First-principles data

| compound | symmetry | functional | softest optical mode frequency at q = 0 (negative if unstable) [cm^-1] |
|---|---|---|---|
| Sr4NiAu | P4/mmm, #123 | HSE06 hybrid DFT | 11.27 |